Compound  System  Functional  Remark  Result
C vacancy with added 3 H near the interface of SiO2 on the polar faces of 4H-SiC  distance from interface 1 3.8 Å, within 4H-SiC, (0001) Si-face in contact with SiO$_2$  DFT-r2SCAN  one site in one model; not checked against measurements  binding energy (positive if bound) relative to 3 free H atoms (Fermi level at the CBM of 4H-SiC) 7.06 eV
Ga vacancy with added 3 H near the interface of pseudomorphic Al0.25Ga0.75N on GaN(0001)  4.2 Å into the Al0.25Ga0.75N from interface 1, the Ga face, (0001), of GaN against Al0.25Ga0.75N  DFT-HSE06  one site in one model; a broken-symmetry spin state; not checked against measurements  binding energy (positive if bound) relative to 3 free H atoms (charge +1 before and after) 13.99 eV
Si vacancy containing 3 H atoms close to the interface between Si$_3$N$_4$ and the underlying Si(001)  at a depth of 3.8 Å in the Si from interface 1  DFT-r2SCAN  one site in one model; the defect moves or rebonds away from this site; includes a wider rearrangement of the stack; its rebonding leaves an atom further out short of a bond; not checked against measurements  binding energy (positive if bound) relative to 3 free H atoms (charge -1 before and after) 8.68 eV; binding energy (positive if bound) relative to 3 free H atoms (Fermi level at mid-gap of Si) 8.95 eV